Computed values

| Crystal | System | Theory | Remark | Result |
|---|---|---|---|---|
| alpha-AlF$_{3}$ (01-12), 6-fold coordinated site | ligand transfer F* + Hhfac → hfac* + HF, which hands hfac to a top Al atom (originally bonded to 6 F), 1.92 nm² supercell | r2SCAN+rVV10 | - | O-Al distance at the transition state (a bond that the reaction forms) 2.31 Å; H-F distance at the transition state (a bond that the reaction forms) 0.98 Å; H-O distance at the transition state (a bond that the reaction breaks) 1.46 Å; F-Al distance at the transition state (a bond that the reaction breaks) 2.36 Å; lower bound on the transition state's imaginary frequency 143 cm-1 |
| (0001)-oriented α-Al$_{2}$O$_{3}$ with a hydroxylated surface containing 15.3 bridged OH groups/nm² | etch step *Al + *OH + HCl(g) + H2O(g) → *Al-Cl + H2O(g) + H2O(g) (HCl turning OH into H2O, with H2O as the proton's relay), 1.37 nm² supercell | r2SCAN+rVV10 | the saddle covers only a later part of the step; the saddle may be that of another motion | O-Al distance at the transition state (a bond that the reaction breaks, longer of two) 3.40 Å; lower bound on the transition state's imaginary frequency 69 cm-1 |